Task: estimate the HSE12s result for trigonal BaGaBi in P3m1, No. 156.
Answer: calculated lowest direct bandgap 0.715 eV

Task: estimate the evGW0@r²SCAN result for HBr phase III.
Answer: calculated energy gap 8.45 eV

Q: What does HSE06 give for W2CrSi2C5 in P3m1?
A: The electronic DOS in a window of about ±0.2 eV centered on the Fermi energy is 0.267 states/eV per atom, the spin polarization around the Fermi energy is -17.75 % and the maximum spin magnetic moment on a single atom is 2.185 μ_B.

Task: estimate the r2SCAN result for tetragonal SrZn3Al4 in P4/mmm, No. 123.
Answer: ΔEf -0.21 eV atom⁻¹

Q: What does LDA (VWN) give for monoclinic AgAuS2 in C2/m, No. 12 (-1% uniaxial strain along [100])?
A: The electronic DOS in a window of about ±0.2 eV centered on the Fermi energy is 0.135 states/eV per atom.

Q: What does HISS give for orthorhombic Ca2Au4ZnGaIn2 in C222, No. 21 (on the lattice of Ba2Au4ZnGaIn2)?
A: The electronic DOS in a window of about ±0.2 eV centered on the Fermi energy is 0.439 states/eV per atom.

Task: estimate the r2SCAN result for rhombohedral Nb2RuAl3 in R-3m, No. 166.
Answer: basal-plane resistivity due to electron-phonon scattering at room temperature 47.85 μΩ·cm, phonon resistivity ρph parallel to c at room temperature 49.05 μΩ·cm, total EPC strength λ 0.747 and conduction-electron mean free path at room temperature 2.919 nm

Q: What does PBEsol give for CaSc2O4 in Cmcm?
A: The polycrystalline shear modulus in the Voigt-Reuss-Hill approximation is 86.63 GPa, the polycrystalline Young's modulus (Hill) is 219.9 GPa, the Voigt-Reuss-Hill Poisson ratio ν_VRH is 0.269, the longitudinal sound velocity vl (polycrystalline) is 8.332 km/s and the shear sound speed (polycrystalline) is 4.683 km/s.

Q: What does PBEsol give for rhombohedral VMnF6 in R-3, No. 148 (remark: not the ground state)?
A: The minimum optical phonon frequency ω_min at the Γ point (imaginary modes negative) is 62.85 cm⁻¹.

Q: What does HSE06 give for tetragonal P2O2Te in I4/mmm, No. 139?
A: The calculated energy gap is 0.00 eV.

Task: estimate the HSE06 result for orthorhombic GaAlN2 in Pmn21, No. 31 (-1.5% biaxial strain in the (001) plane).
Answer: calculated lowest direct bandgap 4.354 eV

Task: estimate the LDA (VWN) result for MgO in P42/mnm (-1% uniaxial strain along [110]).
Answer: calculated energy gap 3.42 eV
In experiments on unstrained MgO (phase not stated), the band gap is 7.8 eV (bulk value, approximate).

Q: What does PBEsol+DMFT give for W2TiSi2C5 in P3m1?
A: The calculated energy gap is 0.00 eV.

Task: estimate the PBEsol result for trigonal Ba3Fe2PbO9 in P-3m1, No. 164 (remark: not the ground state).
Answer: total magnetic moment per atom 0.49 μ_B/atom

Task: estimate the r2SCAN result for YFeAl2 in Cmcm.
Answer: ΔEf -0.34 eV atom⁻¹

Q: What does ωB97X give for tetragonal Sr2SeF2 in I4/mmm, No. 139?
A: The calculated lowest direct bandgap is 8.629 eV.